First-principles data

When δ-V2LiO5 (space group Cmcm) is calculated with r²SCAN, the site magnetic moment (max.) is 0.35 μB, the saturation magnetic polarisation Js is 0.00 T and the ferromagnetic stabilization energy relative to the lowest competing magnetic order is -13 meV per magnetic atom.
When calcite-type GaBO3 (space group R-3c) is calculated with GGA-PBEsol, the ΔEf is -2.2 eV per atom.
We ran HSE on SnSiSe4 (space group I-4) and found that its calculated VBM–CBM gap is 2.6 eV.
We ran r²SCAN on Nb in dilute solid solution in tetragonal Co2FeMn (space group P4/mmm) and found that its enthalpy of solution of Nb is -0.47 eV, its Nb dissolution enthalpy under solute-saturated conditions is -0.01 eV and its ΔV_rel(Nb) is 7.8 Å^3.
We ran HSE on monoclinic Mn6Ba7O19 (space group C2/m) and found that its calculated minimum vertical gap between the valence and conduction bands is 3.59 eV.
When alpha-Ca3N2 is calculated with the study of doping limits (r²SCAN, against HSE06's band edges), the E_CBM − E_pin for n-type doping is -1.06 eV, the Fermi-level limit for hole doping, measured upward from the top of the valence band is 0.59 eV and the lesser of the p-type doping limit above EV and the n-type doping limit below EC is -1.06 eV.
We ran r²SCAN on the (101) surface of CuO (space group P42/mmc) and found that its E_surf is 1.0 J/m².
When the (210) face of orthorhombic NiTaGe (space group Pnma) is calculated with RPBE (remark: on (210), next to Ni and Ta, at a higher saddle than the lowest, with the bond at 1.88 Å), the RPBE energy of the N2 dissociation transition state relative to the gas-phase molecule and clean surface is 1.65 eV.